Computed values

Crystal & Space group & Case & Theory & Remark & Result \\
\hline
Zn substituting for Al near the a-Al2O3/a-InGaZnO4 interface & - & 5-coordinated site (all O) in amorphous Al2O3, 5.0 Å away from interface 1 & HSE06 & one site in one model & net spin magnetic moment in charge state +1 2 μ_B; shortest bond distance from the Zn atom, to a neighbouring O, charge state +1 1.913 Å; IAO charge of the Zn atom, charge state +1 1.59 e; largest Hirshfeld atomic magnetic moment, on O, in charge state +1 0.58 μ_B \\
interstitially dissolved H at the Σ5 (310)[001] symmetric tilt GB of fcc Cu & - & 1 H atom per 0.20 nm² of GB, loaded normal to the GB at 0 K, lateral dimensions fixed, 40-site bicrystal, minimum width 3.6 Å, GB spacing 12 Å, strain relative to the clean bicrystal length, tension positive & RPBE & - & stress along the loading direction at 0% strain -1.1 GPa; stress along the loading direction at 3% strain 3.2 GPa; stress along the loading direction at 6% strain 6.0 GPa; stress along the loading direction at 9% strain 8.8 GPa; stress along the loading direction at 12% strain 10.9 GPa; stress along the loading direction at 13.5% strain 11.2 GPa \\
MoOF4* dissociation to MoOF3* + F* on Si/Mo(110) with 10.7 Si atoms/nm² & - & periodic surface cell of 1.12 square nanometres & rev-vdW-DF2 & this method missed its lab check on clean surfaces' barriers; it binds differently on the clean surface & transition-state energy relative to that on the clean surface, both referenced to the gas phase 2.67 eV \\
amorphous In-Zn oxide (In:Zn = 2:1) & - & O atom (bonded to 3 In and 1 Zn; 3.48 Å from the defect) at interstitial H (charge -1; as a hydroxyl; nearest metals In at 2.5 Å, Zn at 2.5 Å, In at 2.6 Å, In at 2.7 Å and In at 3.0 Å) & r2SCAN & not checked against measurements; a learned potential made the glass; it may ionize in a larger cell; metals trap two of the electrons, and in HSE06 such forms are almost never as stable as charge +1; without the cell's charged background, about 0.2 eV higher per unit of positive charge; with the core hole its sign may differ & initial-state chemical shift of the O 1s binding energy from its mean in the defect-free film -0.54 eV; initial-state ΔBE(O 1s) vs. the same atom without the defect -0.27 eV \\
amorphous gallium zinc oxide with an atomic Ga:Zn ratio of 1:1 & - & O atom (bonded to 1 Ga and 3 Zn; 3.53 Å from the defect) at interstitial H (charge -1; as a hydroxyl; nearest metals Zn at 2.4 Å, Ga at 2.4 Å, Zn at 2.4 Å, Zn at 2.6 Å and Ga at 3.2 Å) & r2SCAN & such values missed their lab check; a learned potential made the glass; metals trap two of the electrons; includes a lasting rearrangement of the glass & ¹⁷O NMR quadrupolar coupling parameter C_Q 2.64 MHz; quadrupole asymmetry parameter η 0.13 \\
bare, unpassivated (110) InP & - & surface In atom (bonded to 3 P, and to O of the adsorbate; 0.5 Å below the adsorbate-free surface's top heavy atom) beside intact adsorbed RuO4, areal coverage of 0.68 per square nanometer & PBEsol ΔSCF on r²SCAN+rVV10 geometries & its lab check passed, but had no case like this; partly dissociated, with a bond stretched by over 18%; its calibration, in a metal, may not carry over; at best metastable, as a reacted form is lower & BE(In 3d5/2) relative to E_vac of the surface prior to adsorption (single-line experimental calibration) 449.28 eV \\
monoclinic HfO2 (-111) surface after fluorination (18.3 × 10¹⁴ F atoms/cm²) & - & Si atom (bonded to H and 3 N) of intact adsorbed SiH(NMe2)3, areal coverage of 0.76 per square nanometer & r²SCAN ΔSCF on r²SCAN+rVV10 geometries & not checked against measurements; the surface is metastable, as it has a lower form; a bond of the surface opens & Si 2p3/2 XPS binding-energy shift relative to Si bonded to H and 3 N in SiH(NMe2)3 vapour 3.00 eV; initial-state part of the Si 2p3/2 shift (relative to Si bonded to H and 3 N in gaseous SiH(NMe2)3) 3.89 eV; final-state (screening) part of the Si 2p3/2 shift (relative to Si bonded to H and 3 N in gaseous SiH(NMe2)3) -0.89 eV \\
Tm-doped polar orthorhombic Hf0.5Zr0.5O2 (Pca2₁) with Tm on 12.5% of cation sites and charge-compensating vacancies on 3.12% of O sites & - & stress-free boundary conditions, one quasirandom Hf14Zr14Tm4O62 simulation cell, whole-cell polarization switching that swaps polar and spacer layers & PBEsol & the same calculation in r2SCAN+rVV10 missed its lab check; real films switch at far lower fields & forward-switching intrinsic Ec, from the steepest gradient of the energy–polarization path 5.8 MV/cm; backward intrinsic coercive field (maximum-slope estimate from the switching path) 2.4 MV/cm \\
MgZnO2 & Pmc21 & interstitial Pt, an ordered alloy & DD-RSH-CAM & a lower state may be missing; spin-orbit coupling matters here, and is left out; less sure for a partly filled d or f shell; the host's gap may be too wide; this method missed its lab check & trap level Et − Ev (2+/+) 2.75 eV; trap depth Ec − Et (2+/+) 2.98 eV; trap level Et − Ev (+/0) 3.22 eV; trap depth Ec − Et (+/0) 2.51 eV \\
TiO2/HfO2 superlattice (anatase structure, (100) orientation) & - & 2 and 1 cation planes in turn, stress-free, space group Imma, the ideal anatase cell's axes & r²SCAN+rVV10 & this method missed its lab check; functionals give different space groups & soft-mode frequency (E ∥ a) 156 cm⁻¹; soft-mode frequency (E ∥ b) 57 cm⁻¹; frequency of the soft mode polarized along c 295 cm⁻¹; fractional soft-mode contribution to ε_ion along a 0.15; soft-mode dielectric strength normalised to the sum over all polar phonons (E ∥ b) 0.25; soft-mode fraction of the ionic dielectric constant along c 0.71 \\
monoclinic ZrO2 & P2_1/c, #14 & complex formed by carbon substituting for oxygen and gallium substituting for zirconium, charge +2, spin 1/2, on the O site with 3 Zr at a mean 2.09 Å, about C1 symmetry, nucleus: O with 1 C at 1.34 Å and 2 Zr at 2.18 to 2.22 Å, 1.34 Å from the atom with the most spin & r²SCAN on HSE06 geometries & - & e²qQ/h for ¹⁷O -6.85 MHz; integrated spin magnetization in the atom's Voronoi volume 0.082 electrons \\
polar orthorhombic (Pca21) Hf0.5Zr0.5O2 & - & (101) film at -2% biaxial strain, one quasi-random Hf16Zr16O64 cell, lowest unconstrained path found for polarization reversal in 32 formula units & r2SCAN & not checked against measurements & polarization switching barrier 23.8 meV per formula unit \\